Simulation summary

Task: estimate the r2SCAN+rVV10 result for rock salt Al0.75Sc0.25N with Ga on 25% of the cation sites (stress-free, one quasi-random Al24Sc12Ga12N48 cell).
Answer: effective coordination number of N 5.8 and mean bond length of N 2.096 Å